GGA-PBEsol predicts that Ge<sub>3</sub>Si [C2/m, no. 12] has a volume of 22.2 Å³/atom.
GGA-PBEsol predicts that UAl2 [Fd-3m] (+0.8% uniaxial strain along [001]) has a volume of 18.5 Å³/atom.